DFT results

FeCo2Pt [P4mm], (110) surface plane, 5.6 Å film / DFT-r2SCAN / density of states within about 0.2 eV of the Fermi level: 0.914 states/eV per atom / spin polarisation near the Fermi level: -64.07 % / largest spin moment on one atom: 3.194 μB
WSi, slab model of the (101) surface, about 11 Å thick, with Ge for the outermost Si / DFT-HSE06 / density of states within about 0.2 eV of the Fermi level: 0.230 states/eV per atom